{"formula": "HfO6SnSr2", "sg": "P21/c", "case": "electrons as charge carriers", "xc": "r²SCAN+SOC", "S (900 K, doping 1e+18 cm⁻³) [uV/K]": -606, "S (900 K, doping 1e+19 cm⁻³) [uV/K]": -411, "S (900 K, doping 1e+20 cm⁻³) [uV/K]": -237, "S (900 K, doping 1e+21 cm⁻³) [uV/K]": -106}
{"formula": "Na2HPO4", "sg": "P21/c", "case": "holes", "xc": "HSE06+SOC", "remark": "The holes are so heavy that they may hop rather than move in bands, which the calculation assumes", "S (900 K, doping 1e+18 cm⁻³) [uV/K]": 864, "S (900 K, doping 1e+19 cm⁻³) [uV/K]": 666, "S (900 K, doping 1e+20 cm⁻³) [uV/K]": 468, "S (900 K, doping 1e+21 cm⁻³) [uV/K]": 268}
{"formula": "H6InNO6P2", "sg": "P63mc", "case": "electrons as charge carriers", "xc": "r²SCAN+SOC", "S (900 K, doping 1e+18 cm⁻³) [uV/K]": -624, "S (900 K, doping 1e+19 cm⁻³) [uV/K]": -426, "S (900 K, doping 1e+20 cm⁻³) [uV/K]": -235, "S (900 K, doping 1e+21 cm⁻³) [uV/K]": -73}
{"formula": "B2Ca3Ni7", "sg": "R-3m", "case": "electrons as charge carriers", "xc": "r²SCAN+SOC", "remark": "The undoped crystal's own electrons and holes change the coefficient by 10 μV/K or more up to 10²¹ per cm³ at 300 K, up to 10²¹ at 600 K and up to 10²¹ at 900 K, and the second set's often at heavier doping and lower temperature too. Those values hang on the overlap, and on giving electrons and holes the same relaxation time. r2SCAN can close a real gap. HSE06 gives these bands no gap", "S (900 K, doping 1e+18 cm⁻³) [uV/K]": -20, "S (900 K, doping 1e+19 cm⁻³) [uV/K]": -20, "S (900 K, doping 1e+20 cm⁻³) [uV/K]": -21, "S (900 K, doping 1e+21 cm⁻³) [uV/K]": -26}
{"formula": "CdTe2Zn", "sg": "R3m", "case": "electrons as charge carriers", "xc": "r²SCAN+SOC", "S (900 K, doping 1e+18 cm⁻³) [uV/K]": -363, "S (900 K, doping 1e+19 cm⁻³) [uV/K]": -183, "S (900 K, doping 1e+20 cm⁻³) [uV/K]": -79}
{"formula": "Ca3O8Ta2", "sg": "C2/c", "case": "electrons as charge carriers", "xc": "r²SCAN+SOC", "remark": "The electrons are so heavy that they may hop rather than move in bands, which the calculation assumes", "S (900 K, doping 1e+18 cm⁻³) [uV/K]": -839, "S (900 K, doping 1e+19 cm⁻³) [uV/K]": -641, "S (900 K, doping 1e+20 cm⁻³) [uV/K]": -442, "S (900 K, doping 1e+21 cm⁻³) [uV/K]": -245}
{"formula": "Ag2AlBO4", "sg": "I-4", "case": "electrons", "xc": "r²SCAN+SOC", "S (900 K, doping 1e+18 cm⁻³) [uV/K]": -519, "S (900 K, doping 1e+19 cm⁻³) [uV/K]": -325, "S (900 K, doping 1e+20 cm⁻³) [uV/K]": -146}
{"formula": "InMg2O6Sb", "sg": "R3", "case": "hole transport", "xc": "r²SCAN+SOC", "S (900 K, doping 1e+18 cm⁻³) [uV/K]": 879, "S (900 K, doping 1e+19 cm⁻³) [uV/K]": 681, "S (900 K, doping 1e+20 cm⁻³) [uV/K]": 483, "S (900 K, doping 1e+21 cm⁻³) [uV/K]": 284}
{"formula": "Ba3InO6Rh", "sg": "R-3c", "case": "electrons as charge carriers", "xc": "HSE06+SOC", "S (900 K, doping 1e+18 cm⁻³) [uV/K]": -544, "S (900 K, doping 1e+19 cm⁻³) [uV/K]": -348, "S (900 K, doping 1e+20 cm⁻³) [uV/K]": -167, "S (900 K, doping 1e+21 cm⁻³) [uV/K]": -35}
{"formula": "tin sesquisulfide", "sg": "P21/m", "case": "electrons as charge carriers", "xc": "r²SCAN+SOC", "remark": "The undoped crystal's own electrons and holes change the coefficient by 10 μV/K or more up to 10¹⁸ per cm³ at 600 K and up to 10¹⁹ at 900 K, and the second set's often at heavier doping and lower temperature too. Those values hang on the gap, and on giving electrons and holes the same relaxation time. r2SCAN usually makes a gap too narrow. HSE06 gives these bands a gap of 0.95 eV", "S (900 K, doping 1e+18 cm⁻³) [uV/K]": -131, "S (900 K, doping 1e+19 cm⁻³) [uV/K]": -366, "S (900 K, doping 1e+20 cm⁻³) [uV/K]": -287, "S (900 K, doping 1e+21 cm⁻³) [uV/K]": -126}
{"formula": "Ca2Ti2SnO8", "sg": "C2/m", "case": "electrons", "xc": "r²SCAN+SOC", "S (900 K, doping 1e+18 cm⁻³) [uV/K]": -796, "S (900 K, doping 1e+19 cm⁻³) [uV/K]": -598, "S (900 K, doping 1e+20 cm⁻³) [uV/K]": -400, "S (900 K, doping 1e+21 cm⁻³) [uV/K]": -202}
{"formula": "F6H6O2Zr", "sg": "C2/c", "case": "hole transport", "xc": "r²SCAN+SOC", "remark": "The holes are so heavy that they may hop rather than move in bands, which the calculation assumes", "S (900 K, doping 1e+18 cm⁻³) [uV/K]": 886, "S (900 K, doping 1e+19 cm⁻³) [uV/K]": 687, "S (900 K, doping 1e+20 cm⁻³) [uV/K]": 489, "S (900 K, doping 1e+21 cm⁻³) [uV/K]": 288}
{"formula": "Sc2GaF9", "sg": "P-3m1", "case": "holes", "xc": "HSE06+SOC", "S (900 K, doping 1e+18 cm⁻³) [uV/K]": 894, "S (900 K, doping 1e+19 cm⁻³) [uV/K]": 696, "S (900 K, doping 1e+20 cm⁻³) [uV/K]": 497, "S (900 K, doping 1e+21 cm⁻³) [uV/K]": 299}
{"formula": "GST124", "sg": "R3m", "case": "hole transport", "xc": "HSE06+SOC", "S (900 K, doping 1e+18 cm⁻³) [uV/K]": 29, "S (900 K, doping 1e+19 cm⁻³) [uV/K]": 42, "S (900 K, doping 1e+20 cm⁻³) [uV/K]": 104, "S (900 K, doping 1e+21 cm⁻³) [uV/K]": 58}
{"formula": "tantalum diarsenide", "sg": "C2/m", "case": "hole transport", "xc": "r²SCAN+SOC", "remark": "The undoped crystal's own electrons and holes change the coefficient by 10 μV/K or more up to 10²⁰ per cm³ at 300 K, up to 10²⁰ at 600 K and up to 10²¹ at 900 K, and the second set's often at heavier doping and lower temperature too. Those values, of which some even have their sign reversed, hang on the overlap, and on giving electrons and holes the same relaxation time. r2SCAN can close a real gap. HSE06 gives these bands no gap", "S (900 K, doping 1e+18 cm⁻³) [uV/K]": -25, "S (900 K, doping 1e+19 cm⁻³) [uV/K]": -23, "S (900 K, doping 1e+20 cm⁻³) [uV/K]": -7, "S (900 K, doping 1e+21 cm⁻³) [uV/K]": 68}
{"formula": "Cu2InBSe4", "sg": "I-4", "case": "holes", "xc": "r²SCAN+SOC", "remark": "The undoped crystal's own electrons and holes change the coefficient by 10 μV/K or more up to 10¹⁸ per cm³ at 900 K, and the second set's often at heavier doping and lower temperature too. Those values hang on the gap, and on giving electrons and holes the same relaxation time. r2SCAN usually makes a gap too narrow. HSE06 gives these bands a gap of 1.63 eV", "S (900 K, doping 1e+18 cm⁻³) [uV/K]": 435, "S (900 K, doping 1e+19 cm⁻³) [uV/K]": 580, "S (900 K, doping 1e+20 cm⁻³) [uV/K]": 388, "S (900 K, doping 1e+21 cm⁻³) [uV/K]": 198}
{"formula": "B2CaHfO6", "sg": "R-3", "case": "hole transport", "xc": "HSE06+SOC", "S (900 K, doping 1e+18 cm⁻³) [uV/K]": 831, "S (900 K, doping 1e+19 cm⁻³) [uV/K]": 633, "S (900 K, doping 1e+20 cm⁻³) [uV/K]": 434, "S (900 K, doping 1e+21 cm⁻³) [uV/K]": 238}
{"formula": "BaLaAuTe3", "sg": "Cmcm", "case": "holes", "xc": "HSE06+SOC", "S (900 K, doping 1e+18 cm⁻³) [uV/K]": 575, "S (900 K, doping 1e+19 cm⁻³) [uV/K]": 382, "S (900 K, doping 1e+20 cm⁻³) [uV/K]": 204, "S (900 K, doping 1e+21 cm⁻³) [uV/K]": 65}
{"formula": "SrZr2F10", "sg": "C2/c", "case": "holes", "xc": "r²SCAN+SOC", "remark": "The holes are so heavy that they may hop rather than move in bands, which the calculation assumes", "S (900 K, doping 1e+18 cm⁻³) [uV/K]": 845, "S (900 K, doping 1e+19 cm⁻³) [uV/K]": 647, "S (900 K, doping 1e+20 cm⁻³) [uV/K]": 448, "S (900 K, doping 1e+21 cm⁻³) [uV/K]": 248}
{"formula": "β-NaFeO2-type zinc germanium nitride", "case": "electrons as charge carriers", "xc": "r²SCAN+SOC", "S (900 K, doping 1e+18 cm⁻³) [uV/K]": -434, "S (900 K, doping 1e+19 cm⁻³) [uV/K]": -242, "S (900 K, doping 1e+20 cm⁻³) [uV/K]": -89}
{"formula": "F2HfO6P2", "sg": "P-3m1", "case": "electrons as charge carriers", "xc": "r²SCAN+SOC", "S (900 K, doping 1e+18 cm⁻³) [uV/K]": -684, "S (900 K, doping 1e+19 cm⁻³) [uV/K]": -486, "S (900 K, doping 1e+20 cm⁻³) [uV/K]": -289, "S (900 K, doping 1e+21 cm⁻³) [uV/K]": -106}
{"formula": "Ba3H12Ir2", "sg": "P-3m1", "case": "electrons as charge carriers", "xc": "HSE06+SOC", "S (900 K, doping 1e+18 cm⁻³) [uV/K]": -750, "S (900 K, doping 1e+19 cm⁻³) [uV/K]": -552, "S (900 K, doping 1e+20 cm⁻³) [uV/K]": -353, "S (900 K, doping 1e+21 cm⁻³) [uV/K]": -156}
{"formula": "ilmenite-type CuVO3", "sg": "R-3", "case": "holes", "xc": "r²SCAN+SOC", "remark": "The undoped crystal's own electrons and holes change the coefficient by 10 μV/K or more up to 10¹⁹ per cm³ at 600 K and up to 10²⁰ at 900 K, and the second set's often at heavier doping and lower temperature too. Those values, of which some even have their sign reversed, hang on the gap, and on giving electrons and holes the same relaxation time. r2SCAN usually makes a gap too narrow. HSE06 gives these bands a gap of 1.43 eV", "S (900 K, doping 1e+18 cm⁻³) [uV/K]": -103, "S (900 K, doping 1e+19 cm⁻³) [uV/K]": -70, "S (900 K, doping 1e+20 cm⁻³) [uV/K]": 214, "S (900 K, doping 1e+21 cm⁻³) [uV/K]": 300}
{"formula": "BiO7Y3", "sg": "P-1", "case": "hole transport", "xc": "HSE06+SOC", "S (900 K, doping 1e+18 cm⁻³) [uV/K]": 810, "S (900 K, doping 1e+19 cm⁻³) [uV/K]": 612, "S (900 K, doping 1e+20 cm⁻³) [uV/K]": 413, "S (900 K, doping 1e+21 cm⁻³) [uV/K]": 217}